Calculated properties

Compound; Symmetry; System; Theory; Remark; Mean outward shift of the defect site's first shell of neighbours [Å]; Largest shift of a host atom [Å]
Ta2VFe3; R-3m; neutral tantalum-on-vanadium antisite defect (Ta_V), periodic cell with 24 atoms; DFT (r2SCAN); doubtful; 0.052; 0.054
LiH2SeI; Pmma; neutral iodine vacancy (VI), periodic cell with 40 atoms; hybrid DFT (HSE06); -; -0.312; 0.688
Ag5Al; P4/mmm; neutral aluminum vacancy (VAl), periodic cell with 24 atoms; DFT (r2SCAN); -; -0.035; 0.059
Cd8S4SeTe3; P1; neutral sulfur vacancy (VS) (site 1 of 4), periodic cell with 32 atoms; DFT (PBEsol); -; -0.163; 0.881
In3Ga3Al2N8; Pm; neutral In-on-Ga antisite (site 3 of 3), 32-atom cell; DFT (r2SCAN); -; 0.132; 0.152
RbTlClBr; P4/mmm; neutral Rb vacancy, 32-atom cell; DFT (r2SCAN); -; 0.007; 0.122
Hf3VCN3; Amm2; neutral nitrogen vacancy (Vac_N) (next to 4 Hf and 2 V), periodic cell with 32 atoms; DFT (r2SCAN); -; 0.049; 0.067
Y2Ni3IrGe4; P-4m2; neutral germanium-on-nickel antisite defect (GeNi) (4-fold site), periodic cell with 30 atoms; DFT (r2SCAN); -; 0.140; 0.146
ZrCuAl; P-6m2; neutral copper-on-aluminum antisite defect (CuAl), periodic cell with 36 atoms; DFT (r2SCAN); -; 0.031; 0.112
Y2Sc3GaN6; C2/m; neutral scandium vacancy (VSc) (site 1 of 2), periodic cell with 36 atoms; DFT (r2SCAN); -; 0.266; 0.379
V6MoFe; Pm-3; neutral molybdenum vacancy (Vac_Mo), periodic cell with 32 atoms; DFT (r2SCAN); -; -0.018; 0.043
Rh2NiGa3; P4/mmm; neutral Rh-on-Ni antisite, 24-atom cell; DFT (r2SCAN); -; 0.044; 0.044
Ta3NbC; P-1; neutral tantalum vacancy (VTa) (site 1 of 3), periodic cell with 30 atoms; DFT (r2SCAN); -; -0.178; 0.193
ZrTi3Pd12; P4/mmm; neutral Zr-on-Pd antisite (site 1 of 5), 32-atom cell; DFT (r2SCAN); -; 0.040; 0.078
johachidolite CaAlB3O7; -; neutral oxygen vacancy (VO) (site 2 of 3), periodic cell with 48 atoms; hybrid DFT (HSE06); -; -0.126; 0.139
La2ZnGe; Fm-3m; neutral zinc-on-lanthanum antisite defect (ZnLa), periodic cell with 32 atoms; DFT (r2SCAN); -; 0.026; 0.359
CdHgZnSe3; P3m1; neutral selenium-on-mercury antisite defect (SeHg) (site 1 of 2), periodic cell with 36 atoms; DFT (r2SCAN); -; 0.004; 1.272
Pt7Ag; Fm-3m; neutral silver-on-platinum antisite defect (AgPt) (next to 12 Pt), periodic cell with 32 atoms; DFT (r2SCAN); -; 0.013; 0.013
Pt2NiCu9; Cmmm; neutral Ni-on-Cu antisite (site 2 of 4), 24-atom cell; DFT (r2SCAN); -; -0.010; 0.015
CaMg5Sc4; P4/mmm; neutral scandium-on-magnesium antisite defect (ScMg) (site 1 of 3), periodic cell with 40 atoms; DFT (r2SCAN); -; 0.006; 0.023
demicheleite-(I) (bismuth sulfoiodide); Pnma; neutral bismuth vacancy (VBi), periodic cell with 24 atoms; r2SCAN+D3(BJ); -; -1.002; 2.252
NpIr2Si2; P4/nmm; neutral iridium vacancy (VIr) (4-fold site), periodic cell with 40 atoms; DFT (PBEsol); not the ground state; -0.169; 0.176
Ca2Zn3GaGe4; P-4m2; neutral zinc vacancy (VZn) (5-fold site), periodic cell with 30 atoms; DFT (r2SCAN); -; -0.206; 0.212
CrNbCN; R3m; neutral Cr-on-Nb antisite, 28-atom cell; DFT (r2SCAN); -; -0.052; 0.066